Crystal; Space group; Case; Theory; Remark; Result; experimental value
211 MAX phase Cr2AlC; -; -; DFT-r2SCAN; -; "average DOS within approximately ±0.2 eV of the Fermi level 0.729 states/eV per atom; G_Hill 151.6 GPa; Hill-averaged Young's modulus 364.9 GPa; elastic stiffness constant C11 405.3 GPa; elastic stiffness constant C12 92.63 GPa; elastic stiffness constant C13 114.9 GPa"; shear modulus = 121 GPa (ceramic), Young's modulus = 282 GPa (polycrystal, parallel to compaction direction, sample density 4.94 g/cm3)
AuGe4BiSb4; P2; at 3 GPa; optPBE-vdW; -; average DOS within approximately ±0.2 eV of the Fermi level 0.496 states/eV per atom; -
W2Mo2CrC5; Amm2; -4.5% biaxial strain in the (001) plane, other dimensions held; r²SCAN-L; -; average DOS within approximately ±0.2 eV of the Fermi level 0.188 states/eV per atom; -
In2SnSTe2; P3m1; -; r²SCAN+SOC; -; average DOS within approximately ±0.2 eV of the Fermi level 0.262 states/eV per atom; -
LaPdCuGa; R3m; -; WC; -; "average DOS within approximately ±0.2 eV of the Fermi level 0.668 states/eV per atom; mean Fermi speed 4.482 10⁵ m/s"; -
UAl2; Fd-3m; +2.4% uniaxial strain along [001]; DFT-HSE06; -; "average DOS within approximately ±0.2 eV of the Fermi level 0.330 states/eV per atom; electron spin polarization in an energy window around EF -24.49 %; max. atomic spin moment ms 2.579 Bohr magnetons"; -
Zr2NiAsP; P63/mmc; -; BLYP; -; average DOS within approximately ±0.2 eV of the Fermi level 0.210 states/eV per atom; -
AgCu3; P4/nmm; -; TM; -; average DOS within approximately ±0.2 eV of the Fermi level 0.303 states/eV per atom; -
Ti2PdNiSi4; Pm; -3.6% uniaxial strain along [010], other dimensions held; DFT-r2SCAN; -; "average DOS within approximately ±0.2 eV of the Fermi level 0.355 states/eV per atom; strain energy Es 17.30 meV atom⁻¹; uniaxial stress σ (positive in tension) -11.68 GPa"; -
Ta5WTi4; P4/mmm; at 3 GPa; optPBE-vdW; -; average DOS within approximately ±0.2 eV of the Fermi level 1.765 states/eV per atom; -
Ti3Mo; Cmcm; -; LAK; doubtful: the average over energy may be far from the value at the Fermi level itself, and can even change the other way; average DOS within approximately ±0.2 eV of the Fermi level 1.261 states/eV per atom; -
V3PtN; Pm-3m; -; BEEF-vdW; -; "average DOS within approximately ±0.2 eV of the Fermi level 0.980 states/eV per atom; G_Hill 120.4 GPa; Hill-averaged Young's modulus 309.8 GPa; elastic stiffness constant C11 423.1 GPa; elastic stiffness constant C12 151.7 GPa; elastic stiffness constant C44 111.2 GPa"; -
ordered Zr0.5Ti0.5Pd; P4/mmm; -0.5% biaxial strain in the (001) plane; MS-PBEl; -; "average DOS within approximately ±0.2 eV of the Fermi level 0.814 states/eV per atom; mean Fermi speed 4.112 10⁵ m/s; strain energy Es 0.520 meV atom⁻¹; mean biaxial stress (tension positive) -1.070 GPa"; -
CoPt2Zn; P4mm; on the lattice of CoNi2Zn; BLYP; -; "average DOS within approximately ±0.2 eV of the Fermi level 0.712 states/eV per atom; mean Fermi speed 4.252 10⁵ m/s; electron spin polarization in an energy window around EF -42.45 %; max. atomic spin moment ms 1.126 Bohr magnetons"; -
CuWS2Se2; P-3m1; -; rev-vdW-DF2; -; average DOS within approximately ±0.2 eV of the Fermi level 0.781 states/eV per atom; -
MoIrSi; P-62m; -; DFT-PBEsol; -; average DOS within approximately ±0.2 eV of the Fermi level 0.886 states/eV per atom; -
Ag8Tl; I4/mmm; -; DFT-r2SCAN; doubtful: the k-mesh, or the interpolation on it, may be too coarse; average DOS within approximately ±0.2 eV of the Fermi level 0.260 states/eV per atom; -
rock-salt GaTe; -; at 4 GPa; DFT-PBEsol; -; "average DOS within approximately ±0.2 eV of the Fermi level 0.357 states/eV per atom; mean Fermi speed 12.58 10⁵ m/s"; -
MnTe; P4_2/mnm; on the lattice of ZnTe; DFT-r2SCAN; -; "average DOS within approximately ±0.2 eV of the Fermi level 0.554 states/eV per atom; electron spin polarization in an energy window around EF -56.54 %; max. atomic spin moment ms 4.254 Bohr magnetons"; unstrained MnTe (NiAs type, P63/mmc): ordered moment = 5 μB (for Mn)
Y3ScAl4; Im-3m; -; HSE12s; -; average DOS within approximately ±0.2 eV of the Fermi level 0.262 states/eV per atom; -
TiCo; Pm-3m; -; PBEsol+SOC; -; "average DOS within approximately ±0.2 eV of the Fermi level 1.171 states/eV per atom; max. atomic spin moment ms 0.691 Bohr magnetons; magnitude of the largest atomic orbital magnetic moment 0.026 Bohr magnetons"; -
Fe3Cu4; R3; +3% biaxial strain in the (10-10) plane; DFT-r2SCAN; -; "average DOS within approximately ±0.2 eV of the Fermi level 0.632 states/eV per atom; electron spin polarization in an energy window around EF -54.67 %; max. atomic spin moment ms 2.911 Bohr magnetons"; -
GdNi2Al5; Immm; -; DFT-PBEsol; -; "average DOS within approximately ±0.2 eV of the Fermi level 0.341 states/eV per atom; electron spin polarization in an energy window around EF -7.42 %; max. atomic spin moment ms 6.790 Bohr magnetons"; -
A15 V3Co; -; +3% uniaxial strain along [110]; DFT-HSE06; doubtful: the average over energy may be far from the value at the Fermi level itself, and can even change the other way; average DOS within approximately ±0.2 eV of the Fermi level 0.354 states/eV per atom; -